First-principles data

When c-C(CH$_2$)CHCHCHCH/Ir(100) is calculated with rev-vdW-DF2, the shortest bond from adsorbate C to surface Ir is 2.14 Å and the longest C-C bond length within the adsorbate is 1.49 Å.
We ran PBEsol ΔSCF on r2SCAN+rVV10 geometries on an N atom (bonded to 2 C and Ta; accepting an H bond from O; one of 3 alike) of intact adsorbed Ta(NtBu)(NMe2)3 on hydroxylated α-Al2O3(0001), with 15.3 bridging OH per nm² (coverage 0.73 per nm²) (remark: its lab check passed, but had no case like this) and found that its core-level N 1s binding energy (from the vacuum level of the adsorbate-free surface, calibrated to one measured line) is 402.49 eV.
We ran r2SCAN on a sulfur-on-zinc antisite defect (SZn) in zinc-blende ZnS (total magnetic moment 1 μB for q = +1 and 0 μB for q = 0) (remark: such energies were too low in their lab check) and found that its vertical emission energy if radiative (electron capture at charge +1) is 1.77 eV and its vertical photoionization energy (hole release from charge +1) is 0.94 eV.
We ran detailed balance with unit sticking on r2SCAN+rVV10//rev-vdW-DF2 on CH$_3$C(CH$_2$)OH on η2-CuAl(001), Al/Cu termination, axes chosen so that b < c < a (remark: the same calculation in rev-vdW-DF2 missed its lab check on binding energies) and found that its log10 of the desorption rate constant in s⁻¹ (200 °C) is -0.6, its log10 of the desorption rate constant in s⁻¹ (300 °C) is 2.7 and its log10 of the desorption rate constant in s⁻¹ (400 °C) is 5.0.
We ran r2SCAN on a titanium atom occupying a silicon lattice site adjacent to a fluorine atom occupying a carbon lattice site (TiSi–FC) in 4H-carborundum (P6$_3$mc) (4H polytype, charge +3, on the C site with 4 Si at 1.88 to 1.90 Å and the Si site with 4 C at 1.88 to 1.89 Å, atom: F with 3 Si at 1.92 to 2.36 Å and 1 Ti at 2.02 Å, part of the defect) and found that its Bader charge of F (ground state) is -0.89 e.
When gaseous Ta(NtBu)(NEtMe)3 (name: (tert-butylimido)tris(ethylmethylamido)tantalum (TBTEMT)) is calculated with G0W0@ωB97X-D3(BJ)//ωB97X-D3(BJ) (remark: not checked against measurements), the binding energy of occupied level 19 (counted from the highest, with levels of like energy grouped) is 14.7 eV, the binding energy of occupied level 20 (counted from the highest, with levels of like energy grouped) is 15.1 eV, the binding energy of occupied level 21 (counted from the highest, with levels of like energy grouped) is 15.5 eV, the binding energy of occupied level 22 (counted from the highest, with levels of like energy grouped) is 15.7 eV, the binding energy of occupied level 23 (counted from the highest, with levels of like energy grouped) is 16.2 eV and the binding energy of occupied level 24 (counted from the highest, with levels of like energy grouped) is 17.1 eV.
When a short-circuited capacitor of (100)-oriented tetragonal Hf$_{0.5}$Zr$_{0.5}$O$_2$ (space group P42/nmc) with (0001)-oriented ruthenium electrodes (8 cation planes thick, ordered alloy, clamped to the polar phase's lattice, pseudocubic indices, fourfold axis in the plane along the polar phase's long axis, hcp Ru strained to fit the film, abrupt single-domain model) is calculated with LDA on r2SCAN+rVV10 geometries (remark: the same calculation in HSE06 missed its lab check; the electrode is strained by up to 5.9%), the electron barrier (mean of both interfaces) is 1.53 eV and the hole barrier (mean of both interfaces) is 2.67 eV.
When B migration along the Σ5 (210)[001] symmetric tilt grain boundary in fcc Rh is calculated with RPBE (remark: the same calculation in r2SCAN missed its lab check), the segregation energy from its most stable site in bulk Rh (negative if bound) is -1.04 eV.